Simulation summary

ScPtZn (P-62m) by PET-OMAD-S (machine-learned potential) -> bulk modulus 124 GPa
CuAgHPS4 (P1) by GGA-PBEsol -> bulk modulus 38 GPa
Zr4CSb2As (P-3m1) by GGA-PBEsol -> bulk modulus 132 GPa
Hg2AlGa3Se4Te4 (C2) by PET-OMAD-S (machine-learned potential) -> bulk modulus 32 GPa
sulfur (P3221) by vdW-DF3-opt1 -> bulk modulus 19 GPa; vs experiment: S (Fddd): bulk modulus = 7.8 GPa (298 K)
Y-Fe-Ga compound Y8FeGa2 (C2/m) by GGA-PBEsol -> bulk modulus 55 GPa
Sn3S4Te2 (C2/m) by rVV10 -> bulk modulus 26 GPa
Ru-Cu-Al compound Ru3CuAl4 (P4/mmm) by GGA-PBEsol -> bulk modulus 195 GPa
Ca-Ag-Zn compound Ca3Ag2Zn (Cmmm) by GGA-PBEsol -> bulk modulus 41 GPa
Sc-Zr-Ag compound Sc4ZrAg (P4/mmm) by GGA-PBEsol -> bulk modulus 69 GPa
Hf-Nb-Pd-Al compound Hf3Nb3Pd4Al6 (Amm2) by PET-OMAD-S (machine-learned potential) -> bulk modulus 143 GPa
Ru-Pt-Ni compound Ru2PtNi (R3m) by SevenNet-0 (machine-learned potential) -> bulk modulus 294 GPa
Ba-Ag-Zn compound Ba4AgZn (P4/mmm) by GGA-PBEsol -> bulk modulus 16 GPa
Sr2NiGe (strontium nickel germanide) (R3m) by GGA-PBEsol -> bulk modulus 26 GPa
Sr2Ga3 (Cmcm) by GGA-PBEsol -> bulk modulus 39 GPa
Ba4S3O (P-43m) by AM05 -> bulk modulus 35 GPa